ωB97M-V/SMD//B3LYP-D4 predicts that intermediate 2 for water attack cleaving the Si–N bond of SiF3–NHSiH3, a cluster model of silicon nitride, in aqueous solution (6 further explicit waters, in pure water, associative path; at this point: adduct) has a Si(central)–N(leaving) Wiberg index of 0.45, an intrinsic atomic orbital (IAO) charge on the Si center of 2.00 e, a leaving-nitrogen IAO charge of -0.95 e and a Wiberg index of the Si–O bond just formed of 0.74. ωB97M-V/SMD//B3LYP-D4 predicts that Int-1 in the hydrolytic cleavage of the Si-N bond of the silicon nitride model SiF3-N(SiH3)2 by water in solution (no further explicit waters, etchant at 1 mol/L, associative path; at this point: adduct) has a Si(central)–N(leaving) Wiberg index of 0.79, an intrinsic atomic orbital (IAO) charge on the Si center of 2.01 e, a leaving-nitrogen IAO charge of -1.35 e and a Wiberg index of the Si–O bond just formed of 0.27. ωB97M-V/SMD//B3LYP-D4 predicts that the third intermediate in the aqueous cleavage of the Si-N bond of SiF3-NHSi(OH)3 (a cluster model of silicon nitride) by water (3 further explicit waters, in pure water, associative path; at this point: adduct) has a Si(central)–N(leaving) Wiberg index of 0.42, an intrinsic atomic orbital (IAO) charge on the Si center of 2.02 e, a leaving-nitrogen IAO charge of -0.98 e and a Wiberg index of the Si–O bond just formed of 0.74. ωB97M-V/SMD//B3LYP-D4 predicts that the fourth transition state in the aqueous cleavage of the Si-N bond of Si(CH3)(NH2)2-NHSiH3 (a cluster model of SiCN) by two HF (3 further explicit waters, etchant at 1 mol/L, its parts already together, associative path; at this point: H transfer) has a Si(central)–N(leaving) Wiberg index of 0.51, an intrinsic atomic orbital (IAO) charge on the Si center of 1.74 e and a leaving-nitrogen IAO charge of -1.04 e. ωB97M-V/SMD//B3LYP-D4 gives the sixth transition state in the aqueous cleavage of the Si-N bond of SiF2-NH in the ring SiF2NH(SiH2NH)3 (a cluster model of silicon nitride) by water (helped by H3PO4) (3 further explicit waters, etchant at 1 mol/L, associative path; at this point: 3 H transfers) a Si(central)–N(leaving) Wiberg index of 0.47, an intrinsic atomic orbital (IAO) charge on the Si center of 1.86 e and a leaving-nitrogen IAO charge of -0.94 e. ωB97M-V/SMD//B3LYP-D4 predicts that the fifth intermediate in the aqueous cleavage of the Si-N bond of Si(OSiH3)(NH2)2-NHSiH3 (a cluster model of silicon oxynitride) by water (helped by NH3) (3 further explicit waters, etchant at 1 mol/L, associative path; at this point: adduct) has a Si(central)–N(leaving) Wiberg index of 0.41, an intrinsic atomic orbital (IAO) charge on the Si center of 1.74 e and a leaving-nitrogen IAO charge of -0.95 e. ωB97M-V/SMD//B3LYP-D4 gives the second transition state in the aqueous cleavage of the Si-N bond of Si(CH2SiH3)(OH)2-NHSiH3 (a cluster model of SiCN) by F⁻ with NH4⁺ (3 further explicit waters, etchant at 1 mol/L, its parts already together, associative path; at this point: H transfer) a Si(central)–N(leaving) Wiberg index of 0.51, an intrinsic atomic orbital (IAO) charge on the Si center of 1.76 e and a leaving-nitrogen IAO charge of -1.06 e. ωB97M-V/SMD//B3LYP-D4 gives the second transition state for breaking the Si-N bond between SiH(OH)2 and NHSiH3 by the HF2⁻ anion with the NH4⁺ cation in water, in a cluster model of silicon nitride (3 further explicit waters, etchant at 1 mol/L, its parts already together, associative path; at this point: H transfer) a Si(central)–N(leaving) Wiberg index of 0.60, an intrinsic atomic orbital (IAO) charge on the Si center of 1.62 e and a leaving-nitrogen IAO charge of -1.08 e. ωB97M-V/SMD//B3LYP-D4 gives the second transition state for Si-N bond cleavage in the silicon nitride cluster model SiF3-NHSiH3 by HF in water (1 further explicit water, etchant at 1 mol/L, associative path; at this point: H transfer) a Si(central)–N(leaving) Wiberg index of 0.74, an intrinsic atomic orbital (IAO) charge on the Si center of 2.00 e and a leaving-nitrogen IAO charge of -1.19 e. ωB97M-V/SMD//B3LYP-D4 gives the second transition state in the aqueous cleavage of the Si-N bond of SiF3-NHBH2 (a cluster model of SiBN) by water (helped by H3PO4) (3 further explicit waters, etchant at 1 mol/L, associative path; at this point: H transfer) a Si(central)–N(leaving) Wiberg index of 0.69, an intrinsic atomic orbital (IAO) charge on the Si center of 1.99 e and a leaving-nitrogen IAO charge of -0.97 e. ωB97M-V/SMD//B3LYP-D4 gives the fourth intermediate in the aqueous cleavage of the Si-N bond of SiF3-NHSiH3 (a cluster model of silicon nitride) by water (2 further explicit waters, in pure water, associative path; at this point: adduct) a Si(central)–N(leaving) Wiberg index of 0.43, an intrinsic atomic orbital (IAO) charge on the Si center of 2.01 e, a leaving-nitrogen IAO charge of -0.94 e and a Wiberg index of the Si–O bond just formed of 0.77. ωB97M-V/SMD//B3LYP-D4 gives the first intermediate in the aqueous cleavage of the Si-N bond of Si(NH2)(OH)2-NHSiH3 (a cluster model of silicon nitride) by HF with H3PO4 (3 further explicit waters, etchant at 1 mol/L, its parts already together, associative path; at this point: adduct) a Si(central)–N(leaving) Wiberg index of 0.79, an intrinsic atomic orbital (IAO) charge on the Si center of 1.80 e and a leaving-nitrogen IAO charge of -1.18 e. ωB97M-V/SMD//B3LYP-D4 gives the fourth transition state (TS4) of OH⁻ attack on the Si-N bond of the SiCN model cluster SiF3-N(CH3)SiH3 in water (3 further explicit waters, etchant at 1 mol/L, associative path; at this point: Si-N breaks) a Si(central)–N(leaving) Wiberg index of 0.26, an intrinsic atomic orbital (IAO) charge on the Si center of 1.97 e and a leaving-nitrogen IAO charge of -0.81 e. ωB97M-V/SMD//B3LYP-D4 gives the first intermediate in the aqueous cleavage of the Si-N bond of Si(NHSiH3)(NH2)2-NH2 (a cluster model of silicon nitride) by HF with HCl (3 further explicit waters, etchant at 1 mol/L, its parts already together, associative path; at this point: adduct) a Si(central)–N(leaving) Wiberg index of 0.48, an intrinsic atomic orbital (IAO) charge on the Si center of 1.73 e, a leaving-nitrogen IAO charge of -0.77 e and a Wiberg index of the Si–O bond just formed of 0.42. ωB97M-V/SMD//B3LYP-D4 predicts that the third transition state in the aqueous cleavage of the Si-N bond of Si(NHSiH3)2(NH2)-NHSiH3 (a cluster model of silicon nitride) by HF2⁻ with NH4⁺ (3 further explicit waters, etchant at 1 mol/L, its parts already together, associative path; at this point: H transfer) has a Si(central)–N(leaving) Wiberg index of 0.44, an intrinsic atomic orbital (IAO) charge on the Si center of 1.76 e and a leaving-nitrogen IAO charge of -0.95 e. ωB97M-V/SMD//B3LYP-D4 gives the third intermediate (INT3) in the aqueous cleavage of the Si-N bond of Si(NH2)F2-N(SiH3)2, a silicon nitride cluster model, by the H2PO4⁻ anion (3 further explicit waters, etchant at 1 mol/L, associative path; at this point: adduct) a Si(central)–N(leaving) Wiberg index of 0.63, an intrinsic atomic orbital (IAO) charge on the Si center of 1.84 e and a leaving-nitrogen IAO charge of -1.32 e.